{"formula": "Si dangling bond with three N back-bonds plus an added F atom near the interface between Si3N4 and the polar faces of GaN", "case": "1.0 Å into the amorphous Si3N4 from interface 2, the N face, (000-1), of GaN against Si3N4", "xc": "HSE06", "remark": "one site in one model; this method missed its lab check", "isotropic N-14 hyperfine coupling constant of the atom with the largest spin density, charge state +1 [MHz]": 29.3}
{"formula": "Al vacancy in the interfacial region of pseudomorphic Al0.5Ga0.5N on GaN(0001)", "case": "1.6 Å into the Al0.5Ga0.5N from interface 1, the Ga face, (0001), of GaN against Al0.5Ga0.5N, at a site bonded to 4 N", "xc": "HSE06", "remark": "one site in one model; the defect moves or rebonds away from this site; this method missed its lab check", "isotropic N-14 hyperfine coupling constant of the atom with the largest spin density, charge state +2 [MHz]": 53.9}
{"formula": "nitrogen dangling bond with two Al neighbours and one Ga neighbour plus an added F atom, near the interface of SiO2 grown on the polar faces of Al0.25Ga0.75N", "case": "1.0 Å into the Al0.25Ga0.75N from interface 2, the N face, (000-1), of Al0.25Ga0.75N against SiO2", "xc": "HSE06", "remark": "one site in one model; the passivant doesn't stay bonded at the defect; the defect moves or rebonds away from this site; this method missed its lab check", "isotropic N-14 hyperfine coupling constant of the atom with the largest spin density, charge state -1 [MHz]": 29.3}
{"formula": "Al vacancy near the interface of Si3N4 on polar Al0.25Ga0.75N surfaces", "case": "5.8 Å into the Al0.25Ga0.75N from interface 1, the metal face, (0001), of Al0.25Ga0.75N against Si3N4, at a site bonded to 4 N", "xc": "HSE06", "remark": "one site in one model; this method missed its lab check", "isotropic N-14 hyperfine coupling constant of the atom with the largest spin density, charge state -2 [MHz]": 33.9}